First-principles data

* Hf8N27Nb6ScZr12 in No. 225: r2SCAN enthalpy of formation -1.8 eV per atom
* NaBaBi(BO3)2 in P-1: r2SCAN+rVV10 cell volume per atom 14 Å^3/atom
* Y2AuAlO5 in P-6m2: r2SCAN volumetric mass density 6.44 g/cm3, ΔE vs. competing phases 93 meV per atom, cohesive energy E_c 6.31 eV per atom
* As8Fe8NaSr3(001) surface in No. 12, slab: large: r2SCAN r²SCAN ΔE_ads(H) 0.27 eV, r2SCAN E_ad(CO) -0.05 eV, atomic hydrogen adsorption energy minus CO adsorption energy from the r²SCAN meta-GGA 0.32 eV